| Compound | Space group | System | Theory | Remark | Surface energy γ [J/m²] |
|---|---|---|---|---|---|
| Mn₃Hf(011̄2) surface | P3m1 | - | DFT-r2SCAN | - | 2.19 |
| SnCa₄S₅(110) surface | I4/mmm | - | r2SCAN+rVV10 | - | 0.57 |
| LiSb3O4Cl2 | Amm2 | (001) surface | DFT-r2SCAN | may be polar | 0.36 |
| Ta₃HfN₆(100) surface | P2₁/m | - | DFT-r2SCAN | - | 2.19 |
| Sc₃AsTe₃(411) surface | I4₁32 | - | r2SCAN+rVV10 | - | 0.76 |
| TlMg₃Y₄(101̄4) surface | R3̄m | - | DFT-r2SCAN | - | 1.10 |
| Mn(BF4)2 | Pnma | (001) surface | r2SCAN+U | - | 0.20 |
| eitelite Na₂MgC₂O₆(011̄8) surface | - | - | DFT-r2SCAN | - | 0.43 |
| FeTiSbO6 | P42nm | (100) surface | r2SCAN+U | - | 1.19 |
| TeCl(201) surface | C2/m | - | r2SCAN+rVV10 | - | 0.18 |
| CdLi₄O₃(010) surface | Imm2 | - | DFT-r2SCAN | - | 0.63 |
| LaCo2H6 | Cmmm | (021) surface | DFT-r2SCAN | - | 0.95 |
| SrCaAl4O8 | P21 | (10-1) surface | DFT-r2SCAN | - | 1.26 |
| Sn₄Cu₄Tb₃(121) surface | Immm | - | r2SCAN+rVV10 | perhaps lowered by a distortion | 1.27 |
| La3Ni4Ga4 | I-43m | (310) surface | DFT-r2SCAN | - | 1.31 |
| SbAs(0001) surface | R3m | - | r2SCAN+rVV10 | - | 0.32 |